When NiTaTe2 (Pmna) is calculated with r2SCAN+rVV10, the electrons per atom (filled shells, Te 5p) is 4.2 and the band centre from the Fermi level (filled shells, Te 5p) is -3.77 eV.
When Pd5Sc6Si (Cmmm) is calculated with r²SCAN, the electrons per atom (filled shells, Sc 3d) is 1.8, the band centre from the Fermi level (filled shells, Sc 3d) is -2.40 eV, the electrons per atom (filled shells, Pd 4d) is 9.3, the band centre from the Fermi level (filled shells, Pd 4d) is -3.63 eV, the electrons per atom (filled shells, Si 3p) is 3.4 and the band centre from the Fermi level (filled shells, Si 3p) is -2.81 eV.
When Ge4Ni4Sc3 (Immm) is calculated with r²SCAN, the electrons per atom (filled shells, Ge 4p) is 3.3 and the band centre from the Fermi level (filled shells, Ge 4p) is -3.35 eV.
We ran r²SCAN on Ir2NiRu (P4/mmm) and found that its electrons per atom (filled shells, Ni 3d) is 8.7, its band centre from the Fermi level (filled shells, Ni 3d) is -2.12 eV, its electrons per atom (filled shells, Ru 4d) is 7.1, its band centre from the Fermi level (filled shells, Ru 4d) is -3.46 eV, its electrons per atom (filled shells, Ir 5d) is 7.9 and its band centre from the Fermi level (filled shells, Ir 5d) is -3.67 eV.